{"formula": "hexagonal PdV5", "sg": "No. 182", "xc": "GGA-PBE", "mass density [g/cm^3]": 7.14, "decomposition energy ΔEd (compound minus competing phases) [meV per atom]": 207, "cohesive energy [eV/atom]": 4.99, "electronic density of states at the Fermi level N(EF) [per eV per atom]": 1.45}
{"formula": "orthorhombic Mn2BeO4", "sg": "No. 62", "xc": "r²SCAN+U", "mass density [g/cm^3]": 4.54}
{"formula": "α-NaOH", "sg": "No. 63", "lab value": "formation enthalpy -427 kJ/mol, or -1.48 eV/atom (298 K)", "xc": "GGA-PBE", "ΔHf [eV/atom]": -1.32}
{"formula": "rhombohedral Ir2Sr3O9", "sg": "No. 166", "xc": "r²SCAN", "atomic volume [Å^3/atom]": 12.6}
{"formula": "cubic PdTl2Cl6", "sg": "No. 225", "xc": "r²SCAN", "net spin moment [μB/atom]": 0.00}
{"formula": "tetragonal Ca2K3H7", "sg": "No. 139", "xc": "r²SCAN", "mass density [g/cm^3]": 1.51, "decomposition energy ΔEd (compound minus competing phases) [meV per atom]": 32, "cohesive energy [eV/atom]": 2.37}
{"formula": "trigonal Mn6Y2O9", "sg": "No. 162", "xc": "r²SCAN+U", "calculated band gap Eg [eV]": 2.63}
{"formula": "rhombohedral TaNSe", "sg": "No. 166", "xc": "r²SCAN+rVV10", "calculated isolated monolayer bandgap [eV]": 0.29}
{"formula": "tetragonal OsRb2Cl6", "sg": "No. 139", "xc": "r²SCAN+rVV10", "mass density [g/cm^3]": 4.00, "decomposition energy ΔEd (compound minus competing phases) [meV per atom]": -69, "cohesive energy [eV/atom]": 3.53}
{"formula": "MgInGaTe4", "sg": "R3m", "xc": "r²SCAN+rVV10", "net spin moment [μB/atom]": 0.00}
{"formula": "MnVO3", "sg": "Cc", "xc": "r²SCAN", "calculated smallest direct gap [eV]": 0.30}
{"formula": "orthorhombic AlCd3Ba2", "sg": "No. 26", "xc": "r²SCAN+rVV10", "net spin moment [μB/atom]": 0.00}